{"compound": "Sr2CaBi2", "space_group": "Cmc21", "method": "DFT-r2SCAN", "remark": "doubtful: it relaxed to a cell whose proportions differ from the given one's by over 8%", "calculated Eg^dir [eV]": 1.251}